First-principles data

barium strontium titanium oxide Ba₂SrTi₃O₉ (No. 99), biaxial ε∥ = -0.8%, (001) plane; PET-OMat-S (machine-learned potential); elastic strain energy: 1.167 meV atom⁻¹; mean in-plane stress (negative in compression): -1.730 GPa
tungsten molybdenum oxide WMoO₆ (No. 31), biaxial ε∥ = +2%, (010) plane; r2SCAN+rVV10; largest O–ligand distance in the first coordination shell: 2.132 Å; out-of-plane strain ε⊥ for the (010) orientation: -2.538 %